Calculations on V4Ta2AsP5 (#8) with SevenNet-0 (machine-learned potential) yield a Debye temperature from elastic constants of 390.9 K. Calculations on In2Sc3YN6 (#156) with HISS yield a Debye temperature from elastic constants of 683.1 K. Calculations on Rb2KNaPt2C4 (Cm) with PET-OMAD-S (machine-learned potential) yield a Debye temperature from elastic constants of 224.3 K. With hybrid DFT (HSE06), we obtain for GaZnNiSr (#160) a Debye temperature from elastic constants of 243.1 K. Calculations on Sn3PdSr2 (#8) with hybrid DFT (HSE06) yield a Debye temperature from elastic constants of 234.4 K. With DFT (PBEsol), we obtain for MoAs (molybdenum monoarsenide) (#187) a Debye temperature from elastic constants of 474.4 K. With DFT (PBEsol), we obtain for Lu5Y3O4 (#5) a Debye temperature from elastic constants of 311.5 K. Calculations on B6NP5 (#25) with PET-OMat-S (machine-learned potential) yield a Debye temperature from elastic constants of 898.1 K.